Simulation summary

* C (Fd-3m), B on C's site next to a vacancy of C, charge -1, spin 1, about C3v symmetry: PBEsol on HSE06 geometries (remark: such values missed their lab check; not corrected for spin contamination) axial ZFS DSS from the spin-spin interaction alone 3458 MHz, absolute value of the rhombic ZFS parameter E (spin-spin part) 0.00 MHz
* 4H-SiC, pair made of a silicon vacancy defect and carbon on the silicon site, 4H polytype, charge -2, spin 1, on the hexagonal site of Si and the quasi-cubic site of Si, about C1 symmetry: r²SCAN on HSE06 geometries (remark: such values missed their lab check; not corrected for spin contamination; D's sign means little) axial ZFS DSS from the spin-spin interaction alone 2577 MHz, absolute value of the rhombic ZFS parameter E (spin-spin part) 845 MHz